DFT results

According to r2SCAN, La5Ir2Zn5 (C2/m) has a hyperbolic window width of 0.00 eV and an interband ε_2 averaged over 800–2500 nm of 46.
At the r2SCAN level, Y₃ZrN₄ (Cmmm, orthorhombic) shows a hyperbolic window width of 0.00 eV and an interband ε_2 averaged over 800–2500 nm of 0.75.
At the r2SCAN level, LaNi₅B₂ (Immm, orthorhombic) shows a hyperbolic window width of 0.00 eV and an interband ε_2 averaged over 800–2500 nm of 40.
At the r2SCAN+rVV10 level, ordered Ta₅Se₀.₅S₁.₅ (P4mm, tetragonal) shows a hyperbolic window width of 0.00 eV and an interband ε_2 averaged over 800–2500 nm of 41.
At the r2SCAN level, ordered TaW₂.₅Mo₀.₅ (Pbam, orthorhombic) shows a hyperbolic window width of 0.00 eV and an interband ε_2 averaged over 800–2500 nm of 31.
At the r2SCAN level, Hf₃TiC₂Sb₂ (P3m1, trigonal) shows a hyperbolic window width of 0.00 eV and an interband ε_2 averaged over 800–2500 nm of 30.
At the r2SCAN+rVV10 level, Ni₂SbSe₃ (R3̄m, rhombohedral) shows a hyperbolic window width of 0.00 eV and an interband ε_2 averaged over 800–2500 nm of 42.
According to r2SCAN, SrPdIn₄ (Cmcm, orthorhombic) has a hyperbolic window width of 0.00 eV and an interband ε_2 averaged over 800–2500 nm of 46.
According to r2SCAN, Sr₃LaSi₈ (P4̄m2, tetragonal) has a hyperbolic window width of 0.00 eV and an interband ε_2 averaged over 800–2500 nm of 33.
According to r2SCAN, Sc₄BiS₂ (Cmcm, orthorhombic) has a hyperbolic window width of 0.00 eV and an interband ε_2 averaged over 800–2500 nm of 33.
At the r2SCAN level, CaMg₃Pd (Pnma, orthorhombic) shows a hyperbolic window width of 0.00 eV and an interband ε_2 averaged over 800–2500 nm of 44.
At the r2SCAN level, BaSrPd₂Al₄ (Amm2, orthorhombic) shows a hyperbolic window width of 0.00 eV and an interband ε_2 averaged over 800–2500 nm of 32.
According to r2SCAN, CaLa₂Pd₄Ga₃ (P4̄m2, tetragonal) has a hyperbolic window width of 0.00 eV and an interband ε_2 averaged over 800–2500 nm of 38.
According to r2SCAN+rVV10, Ca2Ge2Sb (P4/mbm) has a hyperbolic window width of 0.00 eV and an interband ε_2 averaged over 800–2500 nm of 25.
According to r2SCAN, SrNiPdGa₂ (I4̄m2, tetragonal) has a hyperbolic window width of 0.00 eV and an interband ε_2 averaged over 800–2500 nm of 22.
At the r2SCAN level, Ca₂La₂Rh₃ (R3̄m, rhombohedral) shows a hyperbolic window width of 0.00 eV and an interband ε_2 averaged over 800–2500 nm of 36.